At the PET-MAD-S 1.6 (machine-learned potential) level, monoclinic Al3In2P3Sb2 (Cm, No. 8) shows a volume of 25.9 Å^3/atom.